Relaxed structures from a DFT study of Ti on C's site at the 90° Shockley partial in C (Fd-3m)

They can include metastable forms and reference structures, such as a clean host or a free molecule. Learned potentials proposed many of the starting structures, and made any amorphous part.

The defect in the dipole's cell (C575Ti, charge +1, net moment 1 μB), relaxed in r2SCAN:
576
Lattice="12.3639 -12.4029 0.0097 13.8274 12.4029 -0.0127 0 0 10.0687" pbc="T T T"
C 12.929 -10.569 0.019
C 14.339 -10.037 0.018
C 9.925 -8.521 0.017
C 14.279 -8.493 0.013
C 11.37 -7.99 0.014
C 15.702 -7.962 0.009
C 6.928 -6.453 0.007
C 11.344 -6.438 0.009
C 15.689 -6.436 0.008
C 12.801 -5.926 0.009
C 17.13 -5.932 0.003
C 12.819 -4.381 0.008
C 17.146 -4.414 0.008
C 14.283 -3.877 0.007
C 18.593 -3.931 0.022
C 9.898 -3.841 0.004
C 18.631 -2.404 0.033
C 22.833 -2.431 0.009
C 9.958 -2.286 0.006
C 14.349 -2.335 0.004
C 2.361 -1.812 0.015
C 11.473 -1.792 0.006
C 2.196 -0.245 0.033
C 11.622 -0.246 0.016
C 0.71 0.263 0.019
C 4.98 0.319 0.046
C 13.103 0.254 0.002
C 13.237 1.802 0.005
C 22.44 1.763 0.036
C 4.833 1.894 0.006
C 8.994 1.93 0.016
C 14.719 2.305 0.001
C 23.847 2.329 0.024
C 10.426 2.376 0.005
C 19.3 3.821 0.004
C 10.484 3.902 0.003
C 14.811 3.854 -0.006
C 11.931 4.394 0.001
C 20.776 4.356 0.002
C 7.638 5.946 -0.001
C 11.955 5.926 0.002
C 9.08 6.434 0.013
C 13.401 6.439 -0.002
C 17.788 6.457 -0.001
C 9.078 7.942 0.028
C 13.384 7.981 -0.002
C 17.767 8.02 -0.005
C 10.505 8.456 0.003
C 14.822 8.505 -0.004
C 14.758 10.053 -0.002
C 11.862 10.536 -0.003
C 20.08 -1.955 0.133
C 19.32 2.206 0.074
C 8.772 0.448 0.172
C 20.423 -0.493 0.442
C 7.271 0.459 0.841
C 21.911 -0.459 1.111
C 6.944 1.946 1.138
C 7.664 -3.81 1.231
C 7.674 -2.229 1.201
C 9.261 -1.739 1.248
C 18.097 -0.33 1.234
C 15.287 0.234 1.237
C 15.438 1.777 1.246
C 16.975 2.271 1.245
C 8.324 2.475 1.247
C 17.036 3.83 1.244
C 5.482 4.458 1.231
C 10.772 -10.587 1.282
C 12.189 -10.052 1.281
C 12.114 -8.504 1.273
C 16.426 -8.469 1.261
C 9.159 -8.024 1.272
C 13.548 -7.982 1.271
C 9.135 -6.446 1.264
C 13.527 -6.439 1.268
C 17.842 -6.44 1.256
C 19.285 -5.958 1.267
C 6.184 -5.935 1.264
C 10.607 -5.924 1.267
C 14.972 -5.926 1.266
C 19.292 -4.46 1.281
C 10.619 -4.364 1.265
C 14.992 -4.393 1.265
C 6.172 -4.342 1.255
C 20.724 -3.977 1.322
C 12.102 -3.861 1.266
C 16.444 -3.897 1.265
C 16.502 -2.361 1.262
C 3.13 -2.317 1.273
C 12.168 -2.315 1.266
C 22.125 -1.956 1.273
C 17.954 -1.887 1.273
C 4.59 -1.758 1.281
C 13.657 -1.812 1.262
C 13.79 -0.268 1.253
C 4.435 -0.196 1.343
C 9.512 -0.189 1.31
C 24.75 0.242 1.258
C 2.892 0.294 1.305
C 10.967 0.281 1.282
C 11.094 1.831 1.267
C 2.715 1.856 1.27
C 21.572 2.223 1.287
C 12.556 2.327 1.263
C 4.102 2.404 1.259
C 21.509 3.821 1.264
C 12.634 3.87 1.259
C 8.345 3.961 1.257
C 18.534 4.336 1.26
C 9.783 4.425 1.262
C 14.102 4.377 1.255
C 9.8 5.936 1.269
C 14.126 5.924 1.255
C 18.537 5.928 1.252
C 11.238 6.438 1.263
C 15.587 6.439 1.253
C 11.226 7.963 1.265
C 15.567 7.995 1.254
C 12.651 8.49 1.259
C 17.02 8.532 1.254
C 12.594 10.031 1.256
C 14.005 10.565 1.257
C 13.859 12.136 1.26
C 20.724 -2.487 1.364
C 19.924 1.686 1.362
C 19.558 0.142 1.478
C 7.368 -0.156 2.314
C 7.019 -1.696 2.448
C 6.205 2.471 2.435
C 12.934 -10.567 2.536
C 14.342 -10.035 2.537
C 9.914 -8.526 2.53
C 14.28 -8.493 2.529
C 11.366 -7.994 2.529
C 15.703 -7.968 2.525
C 6.923 -6.46 2.522
C 11.342 -6.44 2.525
C 15.688 -6.443 2.524
C 8.395 -5.921 2.518
C 12.8 -5.926 2.525
C 17.124 -5.94 2.519
C 12.819 -4.381 2.523
C 17.137 -4.43 2.524
C 8.397 -4.336 2.508
C 18.577 -3.965 2.531
C 14.284 -3.876 2.522
C 5.434 -3.814 2.518
C 9.892 -3.835 2.523
C 18.595 -2.48 2.542
C 22.829 -2.409 2.537
C 9.942 -2.276 2.528
C 14.351 -2.334 2.519
C 5.391 -2.215 2.511
C 2.352 -1.814 2.527
C 11.468 -1.787 2.529
C 15.815 -1.839 2.516
C 15.941 -0.289 2.499
C 24.041 -0.295 2.491
C 2.19 -0.244 2.539
C 11.617 -0.244 2.543
C 17.402 0.182 2.473
C 22.498 0.195 2.458
C 0.715 0.264 2.526
C 13.113 0.258 2.526
C 17.656 1.733 2.529
C 13.249 1.803 2.517
C 22.353 1.763 2.516
C 4.808 1.943 2.525
C 8.962 1.88 2.514
C 14.743 2.308 2.51
C 23.812 2.32 2.52
C 10.409 2.353 2.521
C 19.268 3.815 2.54
C 10.475 3.891 2.519
C 14.818 3.856 2.51
C 6.202 3.967 2.473
C 11.927 4.388 2.517
C 16.306 4.362 2.508
C 20.763 4.35 2.521
C 7.632 4.454 2.509
C 11.953 5.922 2.518
C 16.323 5.925 2.508
C 7.639 5.953 2.522
C 9.083 6.434 2.534
C 13.399 6.437 2.515
C 17.798 6.453 2.509
C 13.383 7.98 2.515
C 17.779 8.032 2.507
C 10.502 8.464 2.531
C 14.82 8.504 2.513
C 14.754 10.051 2.513
C 11.853 10.544 2.514
C 8.819 0.318 2.551
C 19.256 2.231 2.588
C 9.08 7.939 2.552
C 19.978 -1.951 2.657
C 5.029 0.447 2.697
C 19.647 -0.462 2.954
C 6.519 0.455 3.375
C 18.141 -0.453 3.615
C 7.666 -2.226 3.748
C 6.848 1.934 3.67
C 10.75 -10.588 3.789
C 12.178 -10.054 3.791
C 12.11 -8.505 3.788
C 16.424 -8.464 3.788
C 9.165 -8.007 3.786
C 13.546 -7.983 3.787
C 9.14 -6.439 3.779
C 13.525 -6.442 3.784
C 17.844 -6.439 3.775
C 19.286 -5.95 3.789
C 6.181 -5.933 3.777
C 10.609 -5.921 3.782
C 14.969 -5.93 3.783
C 10.622 -4.363 3.78
C 14.988 -4.399 3.782
C 19.292 -4.447 3.8
C 6.171 -4.344 3.773
C 20.726 -3.958 3.826
C 12.104 -3.861 3.781
C 16.435 -3.907 3.781
C 7.659 -3.811 3.765
C 16.487 -2.383 3.779
C 3.119 -2.324 3.776
C 12.172 -2.316 3.781
C 17.921 -1.935 3.771
C 22.092 -1.894 3.789
C 4.558 -1.758 3.776
C 13.661 -1.811 3.777
C 9.223 -1.739 3.806
C 13.795 -0.266 3.777
C 21.944 -0.316 3.753
C 4.287 -0.189 3.839
C 15.282 0.237 3.763
C 24.736 0.245 3.761
C 2.842 0.288 3.807
C 10.917 0.287 3.814
C 11.084 1.832 3.782
C 15.431 1.783 3.769
C 2.711 1.86 3.787
C 12.552 2.325 3.772
C 16.958 2.283 3.768
C 21.591 2.295 3.798
C 4.102 2.42 3.787
C 8.288 2.394 3.757
C 17.027 3.841 3.77
C 8.328 3.924 3.767
C 12.632 3.87 3.773
C 21.531 3.854 3.779
C 9.774 4.407 3.778
C 14.1 4.378 3.769
C 18.526 4.356 3.777
C 5.485 4.455 3.752
C 9.794 5.926 3.785
C 14.124 5.924 3.77
C 18.532 5.938 3.767
C 11.236 6.432 3.779
C 15.584 6.44 3.768
C 11.225 7.958 3.78
C 15.564 7.994 3.768
C 12.65 8.49 3.775
C 17.015 8.531 3.765
C 12.593 10.035 3.773
C 14.006 10.567 3.772
C 13.86 12.138 3.764
C 20.715 -2.449 3.864
C 9.366 -0.193 3.854
C 20.128 1.733 3.853
C 20.492 0.182 4
C 6.427 -0.174 4.828
C 9.918 -8.519 5.046
C 14.279 -8.492 5.047
C 11.367 -7.991 5.046
C 15.702 -7.961 5.043
C 6.926 -6.449 5.037
C 11.343 -6.438 5.042
C 15.689 -6.436 5.042
C 8.399 -5.919 5.033
C 12.8 -5.926 5.042
C 17.13 -5.931 5.036
C 12.818 -4.38 5.04
C 17.146 -4.412 5.042
C 8.404 -4.342 5.023
C 14.283 -3.877 5.039
C 5.402 -3.838 5.03
C 9.898 -3.84 5.037
C 22.824 -2.419 5.041
C 5.343 -2.285 5.023
C 9.958 -2.286 5.039
C 14.349 -2.334 5.036
C 2.36 -1.812 5.048
C 11.473 -1.791 5.037
C 15.821 -1.841 5.03
C 6.798 -1.72 4.959
C 15.982 -0.299 4.997
C 24.086 -0.287 5.021
C 11.621 -0.245 5.045
C 17.544 0.186 4.962
C 22.639 0.193 4.993
C 13.102 0.255 5.03
C 17.683 1.732 5.004
C 13.234 1.804 5.026
C 22.382 1.769 5.047
C 4.834 1.894 5.041
C 8.994 1.93 5.049
C 14.71 2.308 5.015
C 23.816 2.331 5.041
C 10.425 2.376 5.037
C 6.207 2.451 4.967
C 19.271 3.839 5.03
C 10.484 3.902 5.037
C 14.808 3.858 5.026
C 6.198 3.957 5.001
C 7.631 4.444 5.024
C 11.93 4.394 5.034
C 16.299 4.364 5.026
C 20.764 4.363 5.032
C 7.638 5.948 5.034
C 11.955 5.926 5.035
C 16.317 5.927 5.026
C 9.08 6.436 5.048
C 13.4 6.44 5.031
C 17.784 6.469 5.018
C 13.383 7.982 5.032
C 17.764 8.026 5.019
C 10.502 8.462 5.036
C 14.821 8.506 5.03
C 14.757 10.054 5.032
C 11.855 10.542 5.029
C 12.927 -10.568 5.052
C 14.338 -10.037 5.052
C 18.593 -3.928 5.055
C 18.628 -2.399 5.065
C 2.195 -0.245 5.067
C 0.708 0.264 5.053
C 4.98 0.319 5.08
C 19.27 2.244 5.072
C 9.075 7.947 5.063
C 20.068 -1.929 5.162
C 8.772 0.448 5.205
C 20.395 -0.435 5.471
C 7.271 0.46 5.876
C 21.894 -0.441 6.139
C 7.676 -2.226 6.234
C 6.944 1.946 6.173
C 16.898 2.252 6.25
C 10.756 -10.587 6.307
C 12.18 -10.052 6.309
C 12.11 -8.504 6.305
C 16.426 -8.469 6.296
C 9.157 -8.019 6.301
C 13.546 -7.983 6.304
C 9.138 -6.438 6.296
C 13.525 -6.441 6.301
C 17.842 -6.439 6.29
C 19.285 -5.956 6.302
C 6.187 -5.914 6.291
C 10.607 -5.923 6.3
C 14.971 -5.928 6.3
C 19.291 -4.456 6.314
C 10.62 -4.362 6.298
C 14.989 -4.395 6.298
C 6.174 -4.332 6.285
C 12.101 -3.862 6.299
C 16.441 -3.9 6.298
C 7.667 -3.804 6.263
C 16.496 -2.366 6.295
C 3.129 -2.316 6.306
C 12.166 -2.316 6.299
C 17.95 -1.889 6.306
C 22.115 -1.942 6.304
C 4.59 -1.757 6.314
C 13.651 -1.817 6.293
C 9.262 -1.737 6.281
C 13.78 -0.271 6.281
C 18.08 -0.332 6.272
C 9.513 -0.188 6.343
C 15.265 0.223 6.262
C 24.741 0.244 6.288
C 2.892 0.294 6.339
C 10.968 0.281 6.314
C 19.979 1.745 6.323
C 11.094 1.832 6.299
C 15.391 1.779 6.253
C 2.714 1.856 6.303
C 21.54 2.225 6.31
C 12.554 2.327 6.292
C 4.101 2.404 6.294
C 8.325 2.475 6.282
C 17.022 3.836 6.284
C 21.51 3.841 6.29
C 12.631 3.871 6.291
C 8.345 3.961 6.292
C 9.784 4.425 6.296
C 14.097 4.378 6.287
C 18.533 4.406 6.268
C 5.482 4.458 6.266
C 9.8 5.937 6.302
C 14.124 5.925 6.289
C 18.522 5.972 6.263
C 11.237 6.439 6.296
C 15.584 6.443 6.286
C 11.225 7.965 6.297
C 15.565 7.998 6.288
C 12.65 8.491 6.292
C 17.019 8.535 6.286
C 12.591 10.033 6.289
C 14.003 10.567 6.29
C 13.855 12.138 6.291
C 20.721 -3.967 6.353
C 20.715 -2.467 6.394
C 4.435 -0.196 6.376
C 19.534 0.188 6.544
C 7.369 -0.155 7.349
C 8.407 -4.323 7.542
C 5.391 -2.214 7.546
C 15.789 -1.865 7.549
C 7.02 -1.695 7.483
C 15.89 -0.344 7.529
C 24.04 -0.296 7.523
C 17.311 0.114 7.495
C 22.497 0.191 7.493
C 17.354 1.588 7.495
C 22.36 1.755 7.548
C 8.963 1.88 7.549
C 14.719 2.306 7.539
C 23.81 2.318 7.548
C 6.205 2.471 7.469
C 14.808 3.857 7.543
C 6.202 3.967 7.507
C 19.318 4.091 7.501
C 16.297 4.365 7.536
C 20.792 4.415 7.541
C 7.632 4.454 7.543
C 16.319 5.931 7.542
C 13.399 6.437 7.549
C 17.793 6.468 7.54
C 13.382 7.98 7.549
C 17.777 8.038 7.543
C 14.82 8.504 7.547
C 14.754 10.051 7.547
C 11.853 10.543 7.546
C 12.93 -10.568 7.567
C 14.34 -10.035 7.569
C 9.912 -8.527 7.561
C 14.279 -8.494 7.563
C 11.364 -7.996 7.562
C 15.702 -7.969 7.559
C 6.954 -6.415 7.554
C 11.341 -6.441 7.559
C 15.687 -6.443 7.558
C 8.41 -5.896 7.551
C 12.798 -5.929 7.559
C 17.124 -5.941 7.553
C 12.816 -4.386 7.558
C 17.136 -4.43 7.558
C 18.575 -3.964 7.566
C 14.276 -3.884 7.556
C 5.435 -3.81 7.552
C 9.896 -3.828 7.558
C 18.593 -2.478 7.577
C 22.828 -2.41 7.567
C 9.945 -2.273 7.562
C 14.337 -2.35 7.553
C 2.352 -1.814 7.561
C 11.467 -1.787 7.563
C 2.189 -0.244 7.572
C 11.616 -0.244 7.577
C 0.713 0.264 7.558
C 8.82 0.319 7.586
C 13.107 0.255 7.56
C 13.239 1.803 7.551
C 4.808 1.943 7.559
C 10.411 2.353 7.556
C 10.475 3.891 7.554
C 11.927 4.387 7.552
C 11.952 5.923 7.552
C 7.639 5.954 7.555
C 9.082 6.436 7.566
C 9.079 7.942 7.582
C 10.502 8.465 7.561
C 19.972 -1.945 7.693
C 5.028 0.447 7.731
C 19.644 -0.449 8.012
Ti 19.011 2.308 8.006
C 6.519 0.455 8.409
C 18.117 -0.455 8.652
C 6.848 1.934 8.704
C 10.756 -10.591 8.824
C 12.18 -10.055 8.824
C 12.11 -8.506 8.822
C 16.424 -8.464 8.822
C 9.169 -8.007 8.822
C 13.545 -7.984 8.822
C 9.145 -6.435 8.814
C 13.524 -6.443 8.819
C 17.844 -6.439 8.809
C 19.286 -5.951 8.823
C 6.191 -5.919 8.815
C 10.611 -5.92 8.818
C 14.968 -5.932 8.818
C 10.623 -4.362 8.815
C 14.986 -4.402 8.817
C 19.292 -4.448 8.833
C 6.174 -4.337 8.81
C 12.103 -3.863 8.817
C 16.433 -3.911 8.817
C 7.663 -3.806 8.801
C 16.481 -2.389 8.815
C 3.119 -2.325 8.813
C 12.17 -2.317 8.817
C 7.668 -2.223 8.784
C 17.917 -1.94 8.808
C 22.104 -1.909 8.825
C 4.559 -1.759 8.811
C 13.654 -1.817 8.814
C 9.224 -1.738 8.841
C 21.972 -0.351 8.798
C 13.784 -0.271 8.816
C 15.26 0.219 8.801
C 24.74 0.242 8.795
C 2.842 0.287 8.841
C 11.086 1.832 8.82
C 15.388 1.773 8.816
C 2.709 1.86 8.821
C 16.88 2.248 8.791
C 12.553 2.324 8.812
C 4.101 2.419 8.82
C 8.289 2.394 8.792
C 17.014 3.838 8.784
C 8.328 3.924 8.801
C 12.631 3.87 8.81
C 21.54 3.853 8.818
C 9.774 4.407 8.812
C 14.099 4.376 8.805
C 18.54 4.402 8.801
C 5.485 4.454 8.786
C 9.794 5.926 8.818
C 14.124 5.923 8.806
C 18.53 5.964 8.813
C 11.236 6.431 8.812
C 15.585 6.439 8.804
C 11.226 7.957 8.813
C 15.564 7.994 8.804
C 12.651 8.489 8.809
C 17.016 8.529 8.803
C 12.595 10.033 8.806
C 14.007 10.566 8.806
C 13.862 12.136 8.798
C 20.727 -3.962 8.857
C 20.72 -2.457 8.896
C 4.286 -0.189 8.874
C 9.367 -0.192 8.89
C 10.918 0.287 8.85
C 21.667 2.273 8.867
C 20.553 0.113 9.092
C 20.373 1.578 9.066
C 6.427 -0.175 9.863
C 6.798 -1.721 9.995
C 15.977 -0.304 10.036
C 17.532 0.173 9.997
C 22.664 0.178 10.036
C 17.671 1.706 10.034
C 6.206 2.451 10.001
C 6.198 3.956 10.035
C 8.401 -5.922 10.07
C 8.404 -4.343 10.06
C 5.403 -3.841 10.069
C 5.343 -2.286 10.06
C 15.819 -1.844 10.068
C 24.1 -0.294 10.06
C 7.631 4.444 10.058
C 16.304 4.358 10.059
C 16.32 5.922 10.06
